Calculated properties

Compound & Case & Functional & Remark & Adsorption energy (negative if bound) [eV] \\
\hline
Cl₂ on Si-CH₃-terminated α-cristobalite SiO₂(101) (4.9 Si-CH₃ per nm²) & coverage 0.61 per nm², intact & ωB97M-V//r2SCAN+rVV10 & not checked against measurements; at best metastable, as a reacted form is lower in r2SCAN+rVV10 & -0.25 \\